We ran rev-vdW-DF2 on MoOCl$_{4}$ on clean Co(0001) (non-dissociative adsorption, θ = 1.19 nm⁻²) (remark: at best metastable, as a reacted form is lower in r2SCAN+rVV10) and found that its shortest bond from adsorbate Mo to surface Co is 2.35 Å.